At the PBEsol level, a neutral Sc-site vacancy (VSc) in ScBiAl2O6 [R3] (40-atom cell, from the pure elements) (remark: doubtful) shows a formation energy of 10.8 eV.
At the PBE level, a neutral Ni-on-Mn antisite (NiMn) in MnNiTi2O6 [R3] (40-atom cell, from the pure elements) shows a formation energy of 1.7 eV.
At the PBE level, a neutral H interstitial in Ge2SiN4 [Cc] (28-atom cell, from the pure elements) (remark: doubtful: it includes the strain energy of another functional's geometry) shows a formation energy of 2.2 eV.
According to PET-OMat-S (machine-learned potential), a neutral Sn-on-Au antisite (SnAu) in δ-AuSn (32-atom cell, Sn-rich) has a formation energy of 0.6 eV.